La$_2$PtAgZn (No. 11) was studied in r2SCAN, where its width of the hyperbolic region equals 0.00 eV and its absorptive part ε$_2$ of the interband dielectric function averaged from 800 to 2500 nm equals 44.

SrLa$_4$Au$_5$ (No. 123) was studied in r2SCAN, where its width of the hyperbolic region equals 0.00 eV and its absorptive part ε$_2$ of the interband dielectric function averaged from 800 to 2500 nm equals 27.

SrRuSi$_3$ (No. 107) was studied in r2SCAN, where its width of the hyperbolic region equals 0.00 eV and its absorptive part ε$_2$ of the interband dielectric function averaged from 800 to 2500 nm equals 49.

Within r2SCAN, SrNiGa4 (Cmcm) is found to have a width of the hyperbolic region of 0.00 eV and an absorptive part ε$_2$ of the interband dielectric function averaged from 800 to 2500 nm of 50.

Mg$_5$Au$_6$Ge (No. 65) was studied in r2SCAN, where its width of the hyperbolic region equals 0.00 eV and its absorptive part ε$_2$ of the interband dielectric function averaged from 800 to 2500 nm equals 66.

AuSc$_4$N$_3$ (No. 194) was studied in r2SCAN, where its width of the hyperbolic region equals 0.00 eV and its absorptive part ε$_2$ of the interband dielectric function averaged from 800 to 2500 nm equals 21.

Ba$_2$Pt$_2$In$_3$Sn (No. 8) was studied in r2SCAN, where its width of the hyperbolic region equals 0.00 eV and its absorptive part ε$_2$ of the interband dielectric function averaged from 800 to 2500 nm equals 28.

Within r2SCAN, Y$_6$Ru$_5$Rh (No. 71) is found to have a width of the hyperbolic region of 0.00 eV and an absorptive part ε$_2$ of the interband dielectric function averaged from 800 to 2500 nm of 13.

SrAuBi$_3$ (No. 31) was studied in r2SCAN+rVV10, where its width of the hyperbolic region equals 0.00 eV and its absorptive part ε$_2$ of the interband dielectric function averaged from 800 to 2500 nm equals 33.

Y$_3$NiSn$_7$ (No. 38) was studied in r2SCAN, where its width of the hyperbolic region equals 0.00 eV and its absorptive part ε$_2$ of the interband dielectric function averaged from 800 to 2500 nm equals 50.

Mg2RuZn6 (C2/m) was studied in r2SCAN, where its width of the hyperbolic region equals 0.00 eV and its absorptive part ε$_2$ of the interband dielectric function averaged from 800 to 2500 nm equals 47.

MgGaSnS$_4$ (No. 74) was studied in r2SCAN, where its width of the hyperbolic region equals 0.33 eV and its absorptive part ε$_2$ of the interband dielectric function averaged from 800 to 2500 nm equals 0.95.

Within r2SCAN, Sc$_2$Pd$_2$In (No. 127) is found to have a width of the hyperbolic region of 0.00 eV and an absorptive part ε$_2$ of the interband dielectric function averaged from 800 to 2500 nm of 45.

Within r2SCAN, Y6Au2Zn (Immm) is found to have a width of the hyperbolic region of 0.00 eV and an absorptive part ε$_2$ of the interband dielectric function averaged from 800 to 2500 nm of 40.

Ir$_2$In$_2$B (No. 71) was studied in r2SCAN, where its width of the hyperbolic region equals 0.00 eV and its absorptive part ε$_2$ of the interband dielectric function averaged from 800 to 2500 nm equals 21.

Cs$_2$In$_7$Bi (No. 115) was studied in r2SCAN, where its width of the hyperbolic region equals 0.00 eV and its absorptive part ε$_2$ of the interband dielectric function averaged from 800 to 2500 nm equals 24.